DFT results

Ta5V (Cmmm, orthorhombic) by r2SCAN => electron-phonon mass enhancement parameter λ 1.138, mean free path l_e of conduction electrons at 300 K 2.398 nm
CuAl7 (Fmmm) by PBEsol => electron-phonon mass enhancement parameter λ 0.465, mean free path l_e of conduction electrons at 300 K 13.51 nm
FeB-type titanium monoboride by r2SCAN => electron-phonon mass enhancement parameter λ 0.295, mean free path l_e of conduction electrons at 300 K 7.202 nm
Sc3IrGaAl2Ge2 (Amm2, orthorhombic) by r2SCAN => electron-phonon mass enhancement parameter λ 0.282, mean free path l_e of conduction electrons at 300 K 8.052 nm
IrCoCu2Al4 (Cmm2, orthorhombic) by r2SCAN (remark: doubtful) => electron-phonon mass enhancement parameter λ 0.146, mean free path l_e of conduction electrons at 300 K 68.02 nm
ZrAl2Si (Cmcm) by r2SCAN => electron-phonon mass enhancement parameter λ 0.331, mean free path l_e of conduction electrons at 300 K 8.593 nm
BaCaZnCd (F-43m, cubic) by PBEsol (remark: doubtful) => electron-phonon mass enhancement parameter λ 0.663
Ca2Ga3Zn (Cm, monoclinic) by PBEsol => electron-phonon mass enhancement parameter λ 0.365, mean free path l_e of conduction electrons at 300 K 7.998 nm
MgSc2In (Fm-3m, cubic) by r2SCAN => electron-phonon mass enhancement parameter λ 0.165, mean free path l_e of conduction electrons at 300 K 7.939 nm
Be5Cu (F-43m) by r2SCAN => electron-phonon mass enhancement parameter λ 0.322, mean free path l_e of conduction electrons at 300 K 18.52 nm
HfTi3CN2 (Imm2) by r2SCAN => electron-phonon mass enhancement parameter λ 0.793, mean free path l_e of conduction electrons at 300 K 2.535 nm
La2PtAu (Amm2, orthorhombic) by r2SCAN => electron-phonon mass enhancement parameter λ 0.550, mean free path l_e of conduction electrons at 300 K 4.720 nm